- ordered Hf0.5Zr0.5O2 in Cmmm, No. 65, Au_i center: DFT-r2SCAN (remark: this charge state isn't settled) shortest Au–O separation, defect charge -3 2.35 Å, shortest Au–O separation, defect charge -5 2.44 Å